Simulation summary

TaMoCN (Pmm2) by a learned potential, on a structure that the potential relaxed and DFT didn't → mean atomic volume of the structure optimised with a machine-learned potential and not with DFT 10.48 Å^3/atom, ΔE_f with both energy and relaxation from an ML potential instead of DFT -0.697 eV per atom, energy relative to competing phases from a machine-learning potential, on a geometry optimized with the potential but not with DFT 27 meV per atom